DFT results

At the HSE06 hybrid DFT level, intermetallic FeIr2Rh (I-4m2, No. 119) shows a shear sound speed (polycrystalline) of 3.066 km/s and a θD^el of 425.4 K. At the GGA-PBEsol level, Na2AcLuSe4 (P2/m) shows a shear sound speed (polycrystalline) of 1.965 km/s and a θD^el of 216.7 K. At the SevenNet-0 (machine-learned potential) level, Sr5Te2S2Se (C2/m, No. 12) shows a shear sound speed (polycrystalline) of 2.160 km/s and a θD^el of 224.2 K. According to MACE-MPA-0 (machine-learned potential), CuInAl3GaO8 (R3m, No. 160) has a shear sound speed (polycrystalline) of 3.614 km/s and a θD^el of 550.6 K. At the GGA-PBEsol level, Ra2Be4As3P (Amm2) shows a shear sound speed (polycrystalline) of 2.693 km/s and a θD^el of 329.4 K. According to GGA-PBEsol, CaMgH2N2 (Pnnm, No. 58) has a shear sound speed (polycrystalline) of 4.587 km/s and a θD^el of 720.5 K. According to GGA-PBEsol, LiScAlBiO6 (R3, No. 146) has a shear sound speed (polycrystalline) of 3.510 km/s and a θD^el of 523.9 K. At the GGA-PBEsol level, MgCdO2 (Pmmn) shows a shear sound speed (polycrystalline) of 3.399 km/s and a θD^el of 503.6 K.